DFT results

r²SCAN + T-matrix and Boltzmann transport predicts that Li on Ga's site in β-Ga2O3 in C2/m (tetrahedral Ga site, charge -2, no free-carrier scattering, 1e20 defects/cm³) (remark: this method missed its lab check on dopants that give free carriers; the change in the bonds probably reaches beyond the atoms calculated) has an average phonon-defect relaxation rate 1/τ at 1.5 THz, mass mismatch only of 0.29 ns⁻¹, an average phonon-defect relaxation rate 1/τ at 2 THz, mass mismatch only of 1.0 ns⁻¹, an average phonon-defect relaxation rate 1/τ at 3 THz, mass mismatch only of 4.3 ns⁻¹, an average phonon-defect relaxation rate 1/τ at 4 THz, mass mismatch only of 17 ns⁻¹ and an average phonon-defect relaxation rate 1/τ at 6 THz, mass mismatch only of 46 ns⁻¹.
r²SCAN + T-matrix and Boltzmann transport predicts that a F substitutional on C ($\mathrm{F_{C}}$) in 3C-SiC (1E20 defects/cm3 of charge +1, F relaxes away from the ideal site, phonon scattering by carriers not included) (remark: this method missed its lab check on dopants that give free carriers; its structure depends on the supercell's size) has an average phonon-defect relaxation rate 1/τ at 2 THz, mass mismatch only of 0.0041 ns⁻¹, an average phonon-defect relaxation rate 1/τ at 3 THz, mass mismatch only of 0.022 ns⁻¹, an average phonon-defect relaxation rate 1/τ at 4 THz, mass mismatch only of 0.075 ns⁻¹, an average phonon-defect relaxation rate 1/τ at 6 THz, mass mismatch only of 0.48 ns⁻¹, an average phonon-defect relaxation rate 1/τ at 8 THz, mass mismatch only of 2.3 ns⁻¹ and an average phonon-defect relaxation rate 1/τ at 12 THz, mass mismatch only of 2.6 ns⁻¹.
r²SCAN + T-matrix and Boltzmann transport gives a substitutional Al impurity ($\mathrm{Al_{C}}$) in C in Fd$\bar{3}$m, no. 227 (1E20 defects/cc, defect charge -1, free-carrier scattering off) (remark: this method missed its lab check on dopants that give free carriers) an average phonon-defect relaxation rate 1/τ at 4 THz, mass mismatch only of 0.071 ns⁻¹, an average phonon-defect relaxation rate 1/τ at 6 THz, mass mismatch only of 0.42 ns⁻¹, an average phonon-defect relaxation rate 1/τ at 8 THz, mass mismatch only of 1.6 ns⁻¹, an average phonon-defect relaxation rate 1/τ at 12 THz, mass mismatch only of 18 ns⁻¹, an average phonon-defect relaxation rate 1/τ at 16 THz, mass mismatch only of 95 ns⁻¹ and an average phonon-defect relaxation rate 1/τ at 24 THz, mass mismatch only of 56 ns⁻¹.
PBEsol (partly with r²SCAN force constants) + T-matrix and Boltzmann transport gives a Sb substitutional on Al ($\mathrm{Sb_{Al}}$) in AlAs (1E20 defects/cc, defect charge +2, free-carrier scattering off) (remark: the same calculation in r2SCAN missed its lab check on dopants that give free carriers; from a small supercell, whose images affect the defect strongly) an average phonon-defect relaxation rate 1/τ at 0.5 THz, mass mismatch only of 0.034 ns⁻¹, an average phonon-defect relaxation rate 1/τ at 1 THz, mass mismatch only of 0.81 ns⁻¹, an average phonon-defect relaxation rate 1/τ at 1.5 THz, mass mismatch only of 10 ns⁻¹, an average phonon-defect relaxation rate 1/τ at 2 THz, mass mismatch only of 85 ns⁻¹, an average phonon-defect relaxation rate 1/τ at 3 THz, mass mismatch only of 28 ns⁻¹ and an average phonon-defect relaxation rate 1/τ at 4 THz, mass mismatch only of 24 ns⁻¹.
HSE06 (partly with r²SCAN force constants) + T-matrix and Boltzmann transport predicts that a Ce substitutional on Mg ($\mathrm{Ce_{Mg}}$) in MgO (1E20 defects/cc, defect charge +2, free-carrier scattering off) (remark: the same calculation in r2SCAN missed its lab check on dopants that give free carriers) has an average phonon-defect relaxation rate 1/τ at 2 THz, mass mismatch only of 3.9 ns⁻¹, an average phonon-defect relaxation rate 1/τ at 3 THz, mass mismatch only of 71 ns⁻¹, an average phonon-defect relaxation rate 1/τ at 4 THz, mass mismatch only of 440 ns⁻¹, an average phonon-defect relaxation rate 1/τ at 6 THz, mass mismatch only of 58 ns⁻¹, an average phonon-defect relaxation rate 1/τ at 8 THz, mass mismatch only of 28 ns⁻¹ and an average phonon-defect relaxation rate 1/τ at 12 THz, mass mismatch only of 22 ns⁻¹.